First-principles data

HSE gives HfZrNbVN4 (P1) (remark: doubtful: the cells may differ in a second way, such as a distortion that only some of them made, so their differences needn't come from the stated change) an energy of mixing from Hf2NbVN4 and Zr2NbVN4 in the Cm structure of -5.171 meV/atom.